Computed values

Within HSE06 on r²SCAN geometries, amorphous Hf2Si2O5N2 with one added Cu atom (electron chemical potential at midgap) (remark: not checked against measurements; a learned potential made the glass) is found to have a minimum-energy charge state q of 1 e.

the Tc–I pair (neutral atoms, isolated) (lowest electronic state found, unrestricted calculation) was studied in scalar-relativistic MP2 (remark: unlike r2SCAN's), where its number of excess majority-spin electrons at a distance of 1.5 Å equals 0.00.

The point defect Zn_Zr in monoclinic ZrO2 (charge state -2, free-carrier scattering neglected, defect concentration 1 × 10²⁰ cm⁻³) was studied in PBEsol (partly with r²SCAN force constants) + T-matrix and Boltzmann transport (remark: the same calculation in r2SCAN missed its lab check on dopants that give free carriers; the defect's scattering is probably a little low; the host's anharmonic force constants fit less well than usual), where its average inverse relaxation time for phonon-defect scattering at 1.5 THz (force-constant change ΔK only) equals 8.9 ns⁻¹, its average inverse relaxation time for phonon-defect scattering at 2 THz (force-constant change ΔK only) equals 63 ns⁻¹, its average inverse relaxation time for phonon-defect scattering at 3 THz (force-constant change ΔK only) equals 130 ns⁻¹, its average inverse relaxation time for phonon-defect scattering at 4 THz (force-constant change ΔK only) equals 120 ns⁻¹, its average inverse relaxation time for phonon-defect scattering at 6 THz (force-constant change ΔK only) equals 120 ns⁻¹ and its average inverse relaxation time for phonon-defect scattering at 8 THz (force-constant change ΔK only) equals 130 ns⁻¹.

Within optB88-vdW//r²SCAN+rVV10, MoO2Cl2 adsorbed on a full inhibitor layer of chlorotrimethylsilane (bound by SiMe3Cl + H* → SiC3H9* + HCl; 2.7 per nm²) on amorphous Al2O3 with 7.2 OH per nm² (1.11 nm² cell) (remark: not checked against measurements; one patch of a glass that a learned potential made; the slab has a lower form) is found to have a molecular ΔE_ads (negative for binding) of -0.71 eV.

the gas-phase ion-pair formation e⁻ + RhMe(CO) → RhMe⁻ + CO⁺ + e⁻ was studied in PBE0-D3(BJ)//ωB97X-D3(BJ) (remark: not checked against measurements), where its E_th (thermochemical, 0 K) equals 15.31 eV.

Within r²SCAN+rVV10, wurtzite GaN with Zn on 16.7% of the cation sites and Sn on 16.7% of the cation sites (stress-free, one quasi-random Ga32Zn8Sn8N48 cell) is found to have an average Bader charge per Ga atom of 1.66 e, an average Bader charge per Zn atom of 1.12 e, an average Bader charge per Sn atom of 2.03 e and an average Bader charge per N atom of -1.63 e.

Within r²SCAN+rVV10, the reaction SiMe3(NMe2) → C5H14NSi* + H* (by C-H scission; SiMe3(NMe2) = (dimethylamino)trimethylsilane) on clean TiSi2(001) with the C54 structure (surface cell area 1.57 nm²) (remark: the slab has a lower form) is found to have a Bader charge on the reacting Ti atom in the transition state of 1.36 e, a Bader charge on the reacting C atom in the transition state of -1.12 e and a Bader charge on the reacting H atom in the transition state of -0.33 e.

LiPdGa2 (space group Fm-3m) (r2SCAN lattice parameters and atomic positions) was studied in r²SCAN, where its average carrier speed at the Fermi level equals 12.2 ×10⁵ m/s.